{"compound": "beryllium zinc selenide (BeZn3Se4)", "space_group": "Pm", "method": "hybrid DFT (HSE06)", "theoretical minimum vertical band gap [eV]": 2.924}
{"compound": "zinc-blende beryllium sulphide", "space_group": "F-43m", "system": "P = 3 GPa", "method": "DFT (r2SCAN)", "static εr": 7}
{"compound": "barium yttrium fluoride (BaYF5)", "space_group": "P4/mmm", "system": "ε_biax = -2.25% in the (001) plane", "method": "DFT (r2SCAN)", "lowest optical-branch frequency at the BZ center (negative for an imaginary mode) [1/cm]": 94.44, "mean electronic dielectric constant ε∞": 2.566, "long-wavelength refractive index n∞ averaged over polarisation directions": 1.602, "birefringence (ne − no)": -0.020}
{"compound": "strontium molybdenum fluoride (SrMoF6)", "space_group": "P312", "method": "hybrid DFT (HSE06)", "atomic volume [Å³/atom]": 17}
{"compound": "Ag2TiSeTe2", "space_group": "Cmc21", "method": "PET-OMat-S (machine-learned potential)", "remark": "without LO-TO splitting", "highest optical phonon frequency at Γ [1/cm]": 292}
{"compound": "Ti-Ag-Ga compound TiAgGa", "space_group": "Amm2", "method": "DFT (r2SCAN)", "electron-phonon mass enhancement parameter λ": 0.406, "electron mean free path (EMFP) at room temperature [nm]": 4.489}
{"compound": "rubidium gold silver telluride (Rb2AuAgTe2)", "space_group": "C2/m", "system": "in the unit cell of Rb2AuAgSe2", "method": "hybrid DFT (HSE06)", "theoretical energy gap [eV]": 1.8}
{"compound": "ordered CdS0.25Se0.25Te0.5", "space_group": "R3m", "system": "ε_biax = +0.5% in the (0001) plane", "method": "DSH+SOC", "theoretical energy gap [eV]": 0.9}
{"compound": "Li3SbSe3S", "space_group": "Cm", "method": "DFT (LDA)", "atomic volume [Å³/atom]": 23}
{"compound": "Ti-Ni-Ir-Sn compound TiNiIrSn", "space_group": "I-4m2", "method": "DFT-PBEsol", "Hill shear modulus [GPa]": 60.00, "E_VRH [GPa]": 163.6, "second-order elastic constant C11 [GPa]": 262.9, "second-order elastic constant C12 [GPa]": 141.4, "second-order elastic constant C13 [GPa]": 181.6, "second-order elastic constant C33 [GPa]": 269.6}
{"compound": "B2 ruthenium aluminide", "method": "DFT-PBEsol", "N(E) within ~0.2 eV of EF [states/eV per atom]": 0.779, "average Fermi velocity [10⁵ m/s]": 5.674, "intraband plasma frequency ωp (isotropic average) [eV]": 7.890, "bulk resistivity × MFP, directional mean [10⁻¹⁶ Ω m²]": 5.513}
{"compound": "strontium stannate", "space_group": "R-3c", "method": "DFT (r2SCAN)", "formation enthalpy [eV/atom]": -2.5}
{"compound": "BaPb3S4", "space_group": "Cmmm", "system": "+1.6% uniaxial strain along [010], other dimensions held", "method": "GLLB-SC", "theoretical energy gap [eV]": 2.0}
{"compound": "tantalum palladium germanide (TaPdGe)", "space_group": "P-6m2", "method": "DFT (r2SCAN)", "remark": "doubtful", "average Fermi velocity [10⁵ m/s]": 3.221}
{"compound": "ordered Zn0.25Cd0.75S", "space_group": "P6_3mc", "method": "DFT-PBEsol", "ω_max(Γ) of the simulation cell [1/cm]": 312.8, "mixing energy relative to CdS and ZnS in the P63mc structure [meV/atom]": 6.414}
{"compound": "aluminum tin selenide (Al2SnSe)", "space_group": "I-42d", "system": "biaxially strained by +3% in the (110) plane, cell otherwise fixed", "method": "evGW0@r²SCAN", "theoretical minimum vertical band gap [eV]": 1.471}
{"compound": "strontium nickel silicide (SrNiSi3)", "space_group": "Fmm2", "method": "DFT (r2SCAN)", "unit-cell edge length a [Å]": 5.890, "lattice parameter b [Å]": 5.903, "lattice parameter c [Å]": 9.788, "density ρ [g/cm3]": 4.500, "mean nearest-neighbour (NN) spacing [Å]": 2.488, "average distance from Si to its 4 nearest neighbors [Å]": 2.469}
{"compound": "Ca6Se3O2", "space_group": "C2/m", "system": "ε_biax = +1% in the (001) plane", "method": "PET-MAD-S 1.6 (machine-learned potential)", "remark": "without LO-TO splitting", "highest optical phonon frequency at Γ [1/cm]": 307}
{"compound": "cesium silver carbide (CsAgC2)", "space_group": "P4_2/mmc", "method": "vdW-DF2", "atomic volume [Å³/atom]": 32}
{"compound": "Sc-Ru-Al compound Sc2Ru3Al", "space_group": "Cmmm", "method": "DFT-PBEsol", "theoretical energy gap [eV]": 0.0}
{"compound": "GaSbTeO6", "space_group": "P312", "method": "MACE-MPA-0 (machine-learned potential)", "second-order elastic constant C44 [GPa]": 15.12, "ν_VRH": 0.316, "speed of sound (longitudinal, polycrystalline) [km/s]": 4.542, "polycrystalline shear wave velocity [km/s]": 2.354, "Debye temperature from elastic constants [K]": 315.3}
{"compound": "ordered NaMgSb0.5As0.5", "space_group": "P4mm", "system": "periodic 1/1 multilayer", "method": "hybrid DFT (HSE06)", "formation enthalpy [eV/atom]": -0.7}
{"compound": "zirconium manganese arsenide (ZrMn2As2)", "space_group": "I4/mmm", "method": "DFT (r2SCAN)", "formation enthalpy [eV/atom]": -0.5}
{"compound": "TaTi5C3", "space_group": "P31m", "method": "hybrid DFT (HSE06)", "remark": "without LO-TO splitting", "highest optical phonon frequency at Γ [1/cm]": 685}